Calculated properties

According to GLLB-SC, a nanosheet of As4Se3S3 has a directional harmonic mean hole mass ⟨1/m_h*⟩⁻¹ of 0.530 m0.
At the HSE06 level, beta-quartz SiO2 shows a calculated band gap of 7.37 eV. Experimentally, SiO2 (amorphous, fused silica) has a band gap of 8.9 eV.
At the PBE+D3(BJ) level, Ga2TeSe (P-6m2, #187) ([1-100] axis strained uniaxially by -1.6%) shows a strain energy of 1.786 meV atom⁻¹ and a σ_uniaxial (tensile > 0) of -1.211 GPa.
According to PBEsol, TaNbW2C2N2 (Pmm2) (+3% biaxial strain in the (001) plane) has a volume of 11.0 A^3/atom.
According to PBEsol, Co3PdGeSi3 (Pm, #6) has a density of states within about 0.2 eV of the Fermi energy of 0.356 states/eV per atom.
According to PBEsol+D3, NaGaSe2 (I-42d, #122) has an effective mass of electrons of 0.20 m0.
At the HSE06@PBE level, InAlO3 (R32, #155) (+2% (10-10) biaxial strain) shows a calculated band gap of 4.02 eV.
At the PBE+U level, Ba3VIr2O9 (P63/mmc, #194) shows a volume of 13.6 A^3/atom.
According to PET-OMAD-S (machine-learned potential), a nanosheet of HfSe2 has a mean 2D Young's modulus of 59.71 N/m.
At the r2SCAN level, VO2 (I4/mmm, #139) (-0.5% (100) biaxial strain) shows a total magnetic moment per atom of 0.33 μB/atom.
According to PBE, DyFe2CoGa2 (P6/mmm, #191) has a formation enthalpy of -0.27 eV atom⁻¹.
According to PBE, In3AlSbAs3 (Pmm2) has a density of 5.023 g/cm³, a ⟨d_NN⟩ of 2.608 Å, a unit-cell parameter a of 4.390 Å, a b-axis length of 8.728 Å, a c of 6.194 Å and an average As-site bond length (4 nearest neighbors) of 2.657 Å.